crystal & system & functional & remark & shortest bond from adsorbate F to surface Si [Å] \\
\hline
additional F atom adsorbed on the Si-terminated (112) surface of tetragonal MoSi2 carrying 16.9 preadsorbed F per nm² & lateral cell area: 1.24 nm² & rev-vdW-DF2 & the surface itself rearranges; the layer has a lower arrangement that the search missed; may include a further rebuilding of the surface & 1.59 \\